First-principles data

## Fe4HoTb in F-43m
r²SCAN+DMFT at 600 K with a fixed double counting results
remark: 4f levels left out
daylight transmittance of a metal's 10 nm film by DMFT: 22 %
paramagnet's gap in DMFT's optics: 0.0 eV
weight of the conductivity under 0.5 eV by DMFT, as a share of the bands': 103 %
absorption coefficient at 5000 nm by DMFT: 28.0 per μm
reflectance at 5000 nm by DMFT: 84 %
solar absorptance of a flat surface by DMFT: 36 %

## Mg3Nb6O11 in P-3m1
r²SCAN+U results
shear modulus: 95 GPa
Young's modulus: 246 GPa

## AgPt7Sb2 in I4/mmm
DFT (r2SCAN) results
bulk modulus: 187 GPa

## Cu2MgSnTe4 in I-42m, temperature: 300, mass of: Te, mass: 79.0
Boltzmann equation in r²SCAN, with Te's mass set to 79 results
mean lattice thermal conductivity at 300 K by the Boltzmann equation in r2SCAN, with one element's mass changed: 5.47 W/(m K)
lattice thermal conductivity in its best direction at 300 K by the Boltzmann equation in r2SCAN, with one element's mass changed: 5.68 W/(m K)
lattice thermal conductivity in its worst direction at 300 K by the Boltzmann equation in r2SCAN, with one element's mass changed: 5.06 W/(m K)
ratio of the best direction's lattice thermal conductivity to the worst's at 300 K by the Boltzmann equation in r2SCAN, with one element's mass changed: 1.12
mean lattice thermal conductivity with one isotope of each element at 300 K by the Boltzmann equation in r2SCAN, with one element's mass changed: 5.54 W/(m K)
mean width of the phonons, as a share of their frequency, at 300 K by the Boltzmann equation in r2SCAN, with one element's mass changed: 1.89 %

## Co2SiO4 in Pnma, (100) surface
DFT (r2SCAN) results
surface energy: 0.9 J/m²

## Na3RuH7 in P42/mnm
hybrid DFT (HSE06) results
calculated band gap: 4.0 eV

## LaTe in P6_3/mmc
r²SCAN+rVV10 results
energy of formation: -1.8 eV per atom
measured: LaTe (Fm-3m): formation enthalpy -279.2 kJ/mol, or -1.447 eV/atom (298 K, Knudsen effusion mass spectrometry)

## cubic AgBiCl6Cs2
DFT (r2SCAN) results
net moment: 0.0 μB per atom